Calculated properties

DFT-r2SCAN predicts that AlB2-type NbB2 (space group P6/mmm) (under +1.2% of biaxial strain in the (0001) plane) has a D(E) averaged from about 0.4 eV below to about 0.4 eV above EF of 0.318 states/eV per atom.
PET-OMAD-S (machine-learned potential) gives the (100) surface of Sc3In2N5 (space group C2/m) (4.7 Å film) a surface formation energy of 2.91 J m-2.
rSCAN gives a neutral Sn interstitial in SnSi7 (space group R3m, rhombohedral) (32-atom supercell, Sn-rich conditions) (remark: doubtful: it includes the strain energy of another functional's geometry) a defect formation enthalpy ΔHf of 4.24 eV.
DFT-PBEsol gives the (010) surface of TiWSi4 (space group Amm2, orthorhombic) (film 6.7 angstroms in thickness) a WF of 4.69 eV.